First-principles data

ordered Sn₀.₄Si₀.₅Ge₀.₁ in Imm2; r2SCAN meta-GGA; volume: 25.9 Å³/atom
KAg2PSe4 in I-42m; DFT (PBEsol); volume: 25.2 Å³/atom
InSnZr in Cmcm; DFT (PBEsol); volume: 22.1 Å³/atom
C₂HfNV₂ in P3m1; r2SCAN meta-GGA; volume: 10.0 Å³/atom
Na2SnH6 in Fm-3m; DFT (PBEsol); volume: 11.8 Å³/atom
Ba₂BrIO in C2/m; DFT (PBEsol); volume: 37.2 Å³/atom
GeK₂MgS₄ in I4̄2m; MACE-MPA-0 (machine-learned potential); volume: 24.9 Å³/atom
Pt₅Zn₃ in R3̄m; MS0; volume: 14.2 Å³/atom
AgCu₂SbSe₄ in I4̄2m; DFT (PBEsol); volume: 23.5 Å³/atom
BaPdP in P63/mmc; r2SCAN meta-GGA; volume: 24.4 Å³/atom
ordered Zr₀.₅Ti₀.₅O₂ in C2; PET-MAD-S 1.6 (machine-learned potential); volume: 12.9 Å³/atom
MgGa2Te4 in P-42m; DFT (PBEsol); volume: 31.4 Å³/atom
CGeV₂ in P6₃/mmc; r2SCAN meta-GGA; volume: 11.7 Å³/atom
Ga₂W in R3̄m; DFT (PBEsol); volume: 16.4 Å³/atom
Al₇As₂P₅ in R3m; DFT (PBEsol); volume: 21.1 Å³/atom
InN₂ZnZr₄ in P6̄m2; HSE06 hybrid DFT; volume: 16.8 Å³/atom